Simulation summary

Ti3AlO(100) (#221), slab: large by RPBE => adsorption energy of atomic hydrogen at the GGA-RPBE level -0.40 eV